First-principles data

Compound	Method	Formation energy (reference: atom in c-Si) [eV]	ΔE of the hop [eV]	Migration energy barrier [eV]
Si hopping along Si⁰-Si²⁺-O at a thick Si(001)/SiO2 interface, model A (entry 18: Si-Si 2.41 Å, Si-O-Si 135°) at -3.0% strain	HSE06	4.08	0.320	0.67